B2Al2AsPSb2 in R3m, No. 160 was studied in MACE-MPA-0 (machine-learned potential) (remark: doubtful: the cell and its end members may not have kept one structure), where its energy of mixing from BAlAsSb and BAlPSb in the R3m structure equals 0.978 meV/atom.